* AlPt<sub>4</sub>Sc<sub>3</sub> (P4/mmm): DFT (r2SCAN) E<sub>f</sub> -1.23 eV/atom
* Y<sub>2</sub>N (R-3m): r2SCAN+rVV10 E<sub>f</sub> -1.28 eV/atom